InSc2YN4 [P4mm] was studied in LDA (remark: doubtful: it includes the strain energy of another functional's geometry), where its formation enthalpy equals -1.62 eV atom⁻¹.
TaZr2 [Cmmm] was studied in HSE06 (remark: doubtful: it includes the strain energy of another functional's geometry), where its formation enthalpy equals 0.26 eV atom⁻¹.
Within PBEsol, BaBeSiO4 [Cm] is found to have a formation enthalpy of -3.00 eV atom⁻¹.
Within r²SCAN, CaZnSn [P63/mmc] is found to have a formation enthalpy of -0.57 eV atom⁻¹.
Within r²SCAN, Li3Ni [P4/mmm] is found to have a formation enthalpy of 0.11 eV atom⁻¹.
Within PET-OMat-S (machine-learned potential), CuTaGe [P63/mmc] is found to have a formation enthalpy of 0.00 eV atom⁻¹.
SnCu4GeS6 [Cm] was studied in optPBE-vdW, where its formation enthalpy equals -0.43 eV atom⁻¹.
Ti3Sc2N4 [P-3m1] was studied in r²SCAN+rVV10, where its formation enthalpy equals -1.95 eV atom⁻¹.
Within TPSS, In2Ni3W [P4/mmm] is found to have a formation enthalpy of 0.01 eV atom⁻¹.
Ag2SnTe3 [Imm2] was studied in mBEEF (remark: doubtful: it includes the strain energy of another functional's geometry), where its formation enthalpy equals -0.21 eV atom⁻¹.
MgPb2SSe2 [Imm2] was studied in HSE06, where its formation enthalpy equals -0.82 eV atom⁻¹.
WPtSrO6 [P312] was studied in vdW-DF-C09, where its formation enthalpy equals -2.07 eV atom⁻¹.
W3Ta2C5 [Amm2] was studied in r²SCAN, where its formation enthalpy equals -0.24 eV atom⁻¹.
ZrSc4N4 [I4/m] was studied in HSE06 (remark: doubtful: it includes the strain energy of another functional's geometry), where its formation enthalpy equals -1.81 eV atom⁻¹.
Within r²SCAN, WTa2O8 [Cm] is found to have a formation enthalpy of -2.79 eV atom⁻¹.
Within HSE06, Ni2GaSb [P-6m2] is found to have a formation enthalpy of -0.31 eV atom⁻¹.
Li2RbAs [R-3m] was studied in PBEsol, where its formation enthalpy equals -0.57 eV atom⁻¹.
Within r²SCAN+SOC, ZnCu6Ge [P-6m2] is found to have a formation enthalpy of -0.03 eV atom⁻¹.
Within rVV10, Sn2HfS2Se4 [P3m1] is found to have a formation enthalpy of -0.71 eV atom⁻¹.
ZnHg4S5 [I-4m2] was studied in SevenNet-0 (machine-learned potential), where its formation enthalpy equals -0.25 eV atom⁻¹.
Within r²SCAN+D3(BJ)-ATM, ZnAuLaAs2 [P3m1] is found to have a formation enthalpy of -0.82 eV atom⁻¹.
Within r²SCAN, YLaLiNaTe4 [P2/m] is found to have a formation enthalpy of -1.60 eV atom⁻¹.
AlAgV4C2 [P-6m2] was studied in PBEsol, where its formation enthalpy equals -0.44 eV atom⁻¹.
Within optB86b-vdW, CdPt4Ba [F-43m] is found to have a formation enthalpy of -0.50 eV atom⁻¹.